Calculated properties

When a Zn atom (with a share of the trapped electrons; neighbours O at 1.97, 2.06 and 2.09 Å; nearest metal In at 2.58 Å; 2.43 Å from the defect) at interstitial H (charge -1; as a hydroxyl; nearest metals Zn at 2.4 Å, Zn at 2.5 Å, Zn at 2.7 Å, In at 3.2 Å and Ga at 3.3 Å) in InGaZnO4 in a low-density amorphous state at 5.53 g/cm³ is calculated with DFT (r2SCAN) (remark: a learned potential made the glass; it may ionize in a larger cell; metals trap two of the electrons, and in HSE06 such forms are almost never as stable as charge +1; includes a lasting rearrangement of the glass), the s-electron gain inside the atomic sphere vs. the same atom with no defect is 0.07.